HSE predicts that Cd1 O2 S2 Sr2 Zn1 [Cm] (remark: doubtful: it includes the strain energy of another functional's geometry) has a formation energy from the elements of -1.84 eV atom⁻¹.

optB88-vdW gives C1 Mo2 N3 Nb2 [P3m1] (remark: doubtful: it includes the strain energy of another functional's geometry) a formation energy from the elements of -0.82 eV atom⁻¹.

AM05 gives Ba1 Cd1 Cu2 P2 [P-3m1] (remark: doubtful: it includes the strain energy of another functional's geometry) a formation energy from the elements of -0.40 eV atom⁻¹.

GGA-PBEsol predicts that Au2Al2SSe3 [C2] has a formation energy from the elements of -0.50 eV atom⁻¹.

LDA predicts that Ba1 Pb3 S4 [Cmmm] (remark: doubtful: it includes the strain energy of another functional's geometry) has a formation energy from the elements of -1.01 eV atom⁻¹.

HSE gives Al3 Mn1 Mo2 [Cmmm] (remark: not the ground state) a formation energy from the elements of -0.06 eV atom⁻¹.

r2SCAN+SOC predicts that Bi4 Mg3 Zn1 Zr4 [I4mm] has a formation energy from the elements of -0.38 eV atom⁻¹.

LDA gives Mo1 Nb1 O8 V1 [Cm] (remark: doubtful: it includes the strain energy of another functional's geometry) a formation energy from the elements of -2.54 eV atom⁻¹.

PET-MAD-S 1.6 (machine-learned potential) gives SrBaF4 [R-3m] a formation energy from the elements of -4.23 eV atom⁻¹.

MACE-MPA-0 (machine-learned potential) gives Ag1 In3 P2 Se2 [P-4m2] a formation energy from the elements of -0.32 eV atom⁻¹.

r2SCAN+SOC predicts that Ag1 Br3 Cl3 Na2 Tl1 [P1] has a formation energy from the elements of -1.23 eV atom⁻¹.

r²SCAN gives Cd3 Se1 Te3 Zn1 [Cm] a formation energy from the elements of -0.60 eV atom⁻¹.